| Formula | Case | Method | Remark | Result |
|---|---|---|---|---|
| bare monoclinic HfO2(-111) | Si atom (bonded to 3 Cl and Si, and to O of the surface) of intact adsorbed Si2Cl6, coverage 0.76 per nm² | r²SCAN on r²SCAN+rVV10 geometries | at best metastable, as a reacted form is lower | ground-state partial charge on Si from Bader analysis 2.42 e; final-state Bader charge of Si, including the core-hole charge 1.61 e; ΔN_Bader of the adsorbate (core-hole state minus ground state, overestimates charge transfer) 0.31 |
| F-covered α-quartz SiO2(0001) (9.7 F nm⁻²) with 5.6 HF nm⁻² adsorbed | surface area of 1.44 nm² per cell | HSE06//r²SCAN+rVV10 | a rebuilt layer, which a real surface needn't reach | E_HOMO of the slab's top half (vs. vacuum level) -10.33 eV; LUMO level of the upper half of the slab relative to vacuum -2.17 eV |